{"formula": "tetragonal PtIrO4", "sg": "P-42_1m, No. 113", "xc": "SevenNet-0 (machine-learned potential)", "isotropic shear modulus μ (Hill approximation) [GPa]": 56.30, "E_Hill [GPa]": 156.5, "elastic stiffness c11 [GPa]": 244.6, "elastic stiffness c12 [GPa]": 209.6, "elastic stiffness c13 [GPa]": 220.6, "elastic stiffness c33 [GPa]": 422.3}
{"formula": "monoclinic Ga2In3Sb5", "sg": "C2, No. 5", "xc": "PBEsol", "remark": "doubtful", "isotropic shear modulus μ (Hill approximation) [GPa]": 20.22, "E_Hill [GPa]": 52.92, "Poisson's ratio from the Hill-averaged bulk and shear moduli": 0.309, "estimated Vickers hardness (empirical correlation) [GPa]": 3.053, "isotropic aggregate VP [km s⁻¹]": 3.595, "aggregate shear-wave velocity VS [km s⁻¹]": 1.891}
{"formula": "monoclinic Pb3Ge8Si3", "sg": "Cm, No. 8", "xc": "PET-OMat-S (machine-learned potential)", "isotropic shear modulus μ (Hill approximation) [GPa]": 27.52, "E_Hill [GPa]": 69.33, "Γ-point frequency of the computational cell's topmost phonon branch [cm⁻¹]": 424.2}
{"formula": "triclinic Si3GeN4O2", "sg": "P1, No. 1", "xc": "SevenNet-0 (machine-learned potential)", "isotropic shear modulus μ (Hill approximation) [GPa]": 78.46, "E_Hill [GPa]": 192.4, "formation energy referenced to the Cmc21 phases of Si2N2O and Ge2N2O [meV/atom]": 1.768, "Poisson's ratio from the Hill-averaged bulk and shear moduli": 0.226, "isotropic aggregate VP [km s⁻¹]": 8.298, "aggregate shear-wave velocity VS [km s⁻¹]": 4.939}
{"formula": "monoclinic Mo4S4Se3Te", "sg": "Pm, No. 6", "xc": "rev-vdW-DF2", "isotropic shear modulus μ (Hill approximation) [GPa]": 36.74, "E_Hill [GPa]": 89.11, "Poisson's ratio from the Hill-averaged bulk and shear moduli": 0.213}
{"formula": "rhombohedral YLaGeI2", "sg": "R3m, No. 160", "xc": "PBE+D3(BJ)", "isotropic shear modulus μ (Hill approximation) [GPa]": 15.82, "E_Hill [GPa]": 39.49, "elastic stiffness c11 [GPa]": 64.59, "elastic stiffness c12 [GPa]": 17.78, "elastic stiffness c13 [GPa]": 12.28}
{"formula": "MgZnSe2", "sg": "R3m", "xc": "SevenNet-0 (machine-learned potential)", "isotropic shear modulus μ (Hill approximation) [GPa]": 19.62, "E_Hill [GPa]": 52.12, "elastic stiffness c11 [GPa]": 80.76, "elastic stiffness c12 [GPa]": 36.55, "elastic stiffness c13 [GPa]": 31.92, "elastic stiffness c33 [GPa]": 93.35}
{"formula": "cubic InAl3P4", "sg": "P-43m, No. 215", "xc": "PET-OMat-S (machine-learned potential)", "isotropic shear modulus μ (Hill approximation) [GPa]": 41.84, "E_Hill [GPa]": 105.9, "formation energy referenced to the F-43m phases of AlP and InP [meV/atom]": 9.628, "Poisson's ratio from the Hill-averaged bulk and shear moduli": 0.265, "estimated Vickers hardness (empirical correlation) [GPa]": 6.318, "isotropic aggregate VP [km s⁻¹]": 6.608}
{"formula": "tetragonal CaSrPBr", "sg": "P4/mmm, No. 123", "xc": "PET-OMAD-S+D3(BJ) (machine-learned potential)", "isotropic shear modulus μ (Hill approximation) [GPa]": 29.88, "E_Hill [GPa]": 75.14, "elastic stiffness c11 [GPa]": 84.34, "elastic stiffness c12 [GPa]": 50.54, "elastic stiffness c13 [GPa]": 13.77, "elastic stiffness c33 [GPa]": 141.1}
{"formula": "monoclinic Cu4CdMgSi2Se8", "sg": "Pm, No. 6", "xc": "MACE-MPA-0 (machine-learned potential)", "isotropic shear modulus μ (Hill approximation) [GPa]": 19.97, "E_Hill [GPa]": 53.62, "Γ-point frequency of the computational cell's topmost phonon branch [cm⁻¹]": 377.1, "formation energy referenced to the Pmn21 phases of MgCu2SiSe4 and CdCu2SiSe4 [meV/atom]": 0.293, "Poisson's ratio from the Hill-averaged bulk and shear moduli": 0.343, "isotropic aggregate VP [km s⁻¹]": 4.131}
{"formula": "triclinic SnGeSi2O8", "sg": "P1, No. 1", "xc": "SevenNet-0+D3(BJ) (machine-learned potential)", "isotropic shear modulus μ (Hill approximation) [GPa]": 22.73, "E_Hill [GPa]": 48.16, "Γ-point frequency of the computational cell's topmost phonon branch [cm⁻¹]": 1094, "formation energy referenced to the P21 phases of GeSiO4 and SnSiO4 [meV/atom]": 6.426, "Poisson's ratio from the Hill-averaged bulk and shear moduli": 0.059, "isotropic aggregate VP [km s⁻¹]": 3.710}
{"formula": "tetragonal Al4Co3Pt", "sg": "P4/mmm, No. 123", "xc": "SevenNet-l3i5 (machine-learned potential)", "isotropic shear modulus μ (Hill approximation) [GPa]": 60.73, "E_Hill [GPa]": 164.1, "elastic stiffness c11 [GPa]": 231.1, "elastic stiffness c12 [GPa]": 153.8, "elastic stiffness c13 [GPa]": 161.3, "elastic stiffness c33 [GPa]": 234.2}
{"formula": "tetragonal NiCo4Fe5", "sg": "P4/mmm, No. 123", "xc": "SevenNet-l3i5 (machine-learned potential)", "remark": "doubtful: it relaxed to a cell whose proportions differ from the given one's by over 8%", "isotropic shear modulus μ (Hill approximation) [GPa]": 63.48, "E_Hill [GPa]": 165.0, "elastic stiffness c11 [GPa]": 170.8, "elastic stiffness c12 [GPa]": 91.36, "elastic stiffness c13 [GPa]": 157.6, "elastic stiffness c33 [GPa]": 243.3}
{"formula": "ScAlO3", "sg": "R3c", "xc": "SevenNet-0 (machine-learned potential)", "isotropic shear modulus μ (Hill approximation) [GPa]": 94.50, "E_Hill [GPa]": 242.1, "elastic stiffness c11 [GPa]": 352.6, "elastic stiffness c12 [GPa]": 160.8, "elastic stiffness c13 [GPa]": 106.5, "elastic stiffness c33 [GPa]": 247.5, "measured": "ScAlO3 (perovskite, Pnma): shear modulus = 140 GPa (isotropic aggregate value)"}
{"formula": "monoclinic Zn2Mg2CdO5", "sg": "Cm, No. 8", "xc": "SevenNet-0 (machine-learned potential)", "isotropic shear modulus μ (Hill approximation) [GPa]": 36.81, "E_Hill [GPa]": 99.69, "Γ-point frequency of the computational cell's topmost phonon branch [cm⁻¹]": 538.8, "formation energy referenced to the Cm phases of CdZn4O5 and CdMg4O5 [meV/atom]": -4.469}
{"formula": "tetragonal GaZnNi2", "sg": "P4/mmm, No. 123", "xc": "SevenNet-0 (machine-learned potential)", "remark": "doubtful: it relaxed to a cell whose proportions differ from the given one's by over 8%", "isotropic shear modulus μ (Hill approximation) [GPa]": 28.32, "E_Hill [GPa]": 79.81, "elastic stiffness c11 [GPa]": 176.1, "elastic stiffness c12 [GPa]": 120.8, "elastic stiffness c13 [GPa]": 142.4, "elastic stiffness c33 [GPa]": 156.0}
{"formula": "trigonal Zn4SSeTe2", "sg": "P3m1, No. 156", "xc": "SevenNet-l3i5 (machine-learned potential)", "isotropic shear modulus μ (Hill approximation) [GPa]": 18.32, "E_Hill [GPa]": 48.94, "elastic stiffness c11 [GPa]": 72.09, "elastic stiffness c12 [GPa]": 41.08, "elastic stiffness c13 [GPa]": 31.86, "elastic stiffness c33 [GPa]": 93.64}
{"formula": "orthorhombic In2Al2AsSb3", "sg": "Amm2, No. 38", "xc": "PET-OMAD-S (machine-learned potential)", "isotropic shear modulus μ (Hill approximation) [GPa]": 23.91, "E_Hill [GPa]": 61.89, "Γ-point frequency of the computational cell's topmost phonon branch [cm⁻¹]": 314.6, "formation energy referenced to the Amm2 phases of Al4AsSb3 and In4AsSb3 [meV/atom]": 7.028, "Poisson's ratio from the Hill-averaged bulk and shear moduli": 0.294, "estimated Vickers hardness (empirical correlation) [GPa]": 3.610}
{"formula": "Ta3Si5Ge", "sg": "C2", "xc": "MACE-MPA-0 (machine-learned potential)", "isotropic shear modulus μ (Hill approximation) [GPa]": 151.4, "E_Hill [GPa]": 374.4, "Γ-point frequency of the computational cell's topmost phonon branch [cm⁻¹]": 379.5, "formation energy referenced to the P6222 phases of TaSi2 and TaGe2 [meV/atom]": 14.86}
{"formula": "rhombohedral AlInO3", "sg": "R32, No. 155", "xc": "MACE-MPA-0 (machine-learned potential)", "isotropic shear modulus μ (Hill approximation) [GPa]": 86.37, "E_Hill [GPa]": 224.4, "elastic stiffness c11 [GPa]": 331.6, "elastic stiffness c12 [GPa]": 156.4, "elastic stiffness c13 [GPa]": 109.4, "elastic stiffness c33 [GPa]": 277.4}
{"formula": "orthorhombic ZrHfSi2", "sg": "Pmc2_1, No. 26", "xc": "PET-OMat-S (machine-learned potential)", "isotropic shear modulus μ (Hill approximation) [GPa]": 88.70, "E_Hill [GPa]": 220.6, "Poisson's ratio from the Hill-averaged bulk and shear moduli": 0.244, "isotropic aggregate VP [km s⁻¹]": 5.809, "aggregate shear-wave velocity VS [km s⁻¹]": 3.381, "Debye temperature from elastic constants [K]": 430.7}
{"formula": "tetragonal Cd2TeS", "sg": "P-4m2, No. 115", "xc": "Stillinger-Weber (force field)", "isotropic shear modulus μ (Hill approximation) [GPa]": 26.36, "E_Hill [GPa]": 67.05, "formation energy referenced to the F-43m phases of CdTe and CdS [meV/atom]": 37.15, "Poisson's ratio from the Hill-averaged bulk and shear moduli": 0.272, "isotropic aggregate VP [km s⁻¹]": 3.917, "aggregate shear-wave velocity VS [km s⁻¹]": 2.193}
{"formula": "Hf2Zr6C3N5", "sg": "C2", "xc": "PET-MAD-S 1.6 (machine-learned potential)", "isotropic shear modulus μ (Hill approximation) [GPa]": 156.2, "E_Hill [GPa]": 375.2, "Γ-point frequency of the computational cell's topmost phonon branch [cm⁻¹]": 600.2, "formation energy referenced to the I4/mmm phases of HfZr3N4 and HfZr3C4 [meV/atom]": -66.38}
{"formula": "rhombohedral In3AlO6", "sg": "R3, No. 146", "xc": "LDA", "isotropic shear modulus μ (Hill approximation) [GPa]": 81.87, "E_Hill [GPa]": 215.1, "Γ-point frequency of the computational cell's topmost phonon branch [cm⁻¹]": 646.2, "formation energy referenced to the R-3c phases of In2O3 and Al2O3 [meV/atom]": 39.19, "Poisson's ratio from the Hill-averaged bulk and shear moduli": 0.313, "isotropic aggregate VP [km s⁻¹]": 6.612}
{"formula": "ZrTi3Pd4Sn4", "sg": "P-43m", "xc": "MACE-MPA-0 (machine-learned potential)", "isotropic shear modulus μ (Hill approximation) [GPa]": 38.79, "E_Hill [GPa]": 103.9, "Γ-point frequency of the computational cell's topmost phonon branch [cm⁻¹]": 214.8, "formation energy referenced to the F-43m phases of TiPdSn and ZrPdSn [meV/atom]": 1.562, "Poisson's ratio from the Hill-averaged bulk and shear moduli": 0.340, "isotropic aggregate VP [km s⁻¹]": 4.554}
{"formula": "Na4HF3", "sg": "Pm-3m", "xc": "PBEsol", "isotropic shear modulus μ (Hill approximation) [GPa]": 28.68, "E_Hill [GPa]": 70.25, "formation energy referenced to the Fm-3m phases of NaF and NaH [meV/atom]": 3.896, "Poisson's ratio from the Hill-averaged bulk and shear moduli": 0.225, "isotropic aggregate VP [km s⁻¹]": 5.727, "aggregate shear-wave velocity VS [km s⁻¹]": 3.412}
{"formula": "orthorhombic AgAu2Pt2Pd", "sg": "Amm2, No. 38", "xc": "PET-OMat-S (machine-learned potential)", "isotropic shear modulus μ (Hill approximation) [GPa]": 40.84, "E_Hill [GPa]": 113.0, "Γ-point frequency of the computational cell's topmost phonon branch [cm⁻¹]": 172.2, "formation energy referenced to the Amm2 phases of Pt3Au2Ag and Pd3Au2Ag [meV/atom]": 4.624}
{"formula": "rhombohedral Ir3WO8", "sg": "R-3, No. 148", "xc": "SevenNet-0 (machine-learned potential)", "isotropic shear modulus μ (Hill approximation) [GPa]": 72.34, "E_Hill [GPa]": 198.8, "elastic stiffness c11 [GPa]": 353.1, "elastic stiffness c12 [GPa]": 191.8, "elastic stiffness c13 [GPa]": 236.6, "elastic stiffness c33 [GPa]": 329.4}
{"formula": "rhombohedral Nb4Li3NaO12", "sg": "R3, No. 146", "xc": "SevenNet-l3i5 (machine-learned potential)", "isotropic shear modulus μ (Hill approximation) [GPa]": 32.35, "E_Hill [GPa]": 85.19, "Γ-point frequency of the computational cell's topmost phonon branch [cm⁻¹]": 766.6, "formation energy referenced to the R-3 phases of LiNbO3 and NaNbO3 [meV/atom]": 5.150, "Poisson's ratio from the Hill-averaged bulk and shear moduli": 0.317, "isotropic aggregate VP [km s⁻¹]": 5.386}
{"formula": "cubic Cd2RbCsBr6", "sg": "Fm-3m, No. 225", "xc": "r2SCAN", "isotropic shear modulus μ (Hill approximation) [GPa]": 13.83, "E_Hill [GPa]": 35.88, "Γ-point frequency of the computational cell's topmost phonon branch [cm⁻¹]": 185.7, "Poisson's ratio from the Hill-averaged bulk and shear moduli": 0.298, "isotropic aggregate VP [km s⁻¹]": 3.252, "aggregate shear-wave velocity VS [km s⁻¹]": 1.746}
{"formula": "monoclinic Cd3Pb3Se2STe3", "sg": "Cm, No. 8", "xc": "SevenNet-0 (machine-learned potential)", "isotropic shear modulus μ (Hill approximation) [GPa]": 14.77, "E_Hill [GPa]": 39.97, "Γ-point frequency of the computational cell's topmost phonon branch [cm⁻¹]": 159.2, "formation energy referenced to the R3m phases of PbCdSeTe and PbCdSTe [meV/atom]": 0.487, "Poisson's ratio from the Hill-averaged bulk and shear moduli": 0.353, "isotropic aggregate VP [km s⁻¹]": 2.960}
{"formula": "triclinic Hg3ZnCd8S2Se10", "sg": "P1, No. 1", "xc": "PET-OMat-S+D3(BJ) (machine-learned potential)", "isotropic shear modulus μ (Hill approximation) [GPa]": 14.52, "E_Hill [GPa]": 39.79, "Γ-point frequency of the computational cell's topmost phonon branch [cm⁻¹]": 271.6, "formation energy referenced to the Cm phases of Cd4Hg2SSe5 and Cd4Zn2SSe5 [meV/atom]": -0.542, "Poisson's ratio from the Hill-averaged bulk and shear moduli": 0.370, "isotropic aggregate VP [km s⁻¹]": 3.415}